Computed values

At the r2SCAN+rVV10 level, Ni5SnTe2 [I4/mmm] shows a shear modulus of 37 GPa and a modulus of elasticity of 91 GPa.
At the r2SCAN+rVV10 level, 6R-CaSi2 [R-3m, No. 166] shows a shear modulus of 45 GPa and a modulus of elasticity of 110 GPa.
According to r2SCAN, RuCoLaPbO6 [Pc, No. 7] has a shear modulus of 51 GPa and a modulus of elasticity of 138 GPa.
According to r2SCAN+U, Tl3Cu2V2O8 [P-1] has a shear modulus of 11 GPa and a modulus of elasticity of 29 GPa.
According to r2SCAN+rVV10, 2H-MoSe2 has a shear modulus of 27 GPa and a modulus of elasticity of 68 GPa.
At the r2SCAN level, ScTi3Mo2C6 [R-3m] shows a shear modulus of 172 GPa and a modulus of elasticity of 426 GPa.
According to r2SCAN+rVV10, Cs3AlBi2 [C2/m] has a shear modulus of 5 GPa and a modulus of elasticity of 14 GPa.
According to r2SCAN+U, HfCrSbO6 [P4_2nm, No. 102] has a shear modulus of 110 GPa and a modulus of elasticity of 282 GPa.
According to r2SCAN+rVV10, intermetallic LiCaGa2 [Cmcm, No. 63] has a shear modulus of 34 GPa and a modulus of elasticity of 80 GPa.
According to r2SCAN+rVV10, KTb2AgSe4 (potassium terbium silver selenide) [Cmcm, No. 63] has a shear modulus of 25 GPa and a modulus of elasticity of 64 GPa.
At the r2SCAN level, Mg2NbB6 (magnesium niobium boride) [P6/mmm, No. 191] shows a shear modulus of 190 GPa and a modulus of elasticity of 432 GPa.
Measurements on LiSrAlF6 (P-31c) find a Young's modulus of 109 GPa (trigonal, 300 K). According to r2SCAN, LiSrAlF6 (lithium strontium aluminum fluoride) [P-31c, No. 163] has a shear modulus of 32 GPa and a modulus of elasticity of 82 GPa.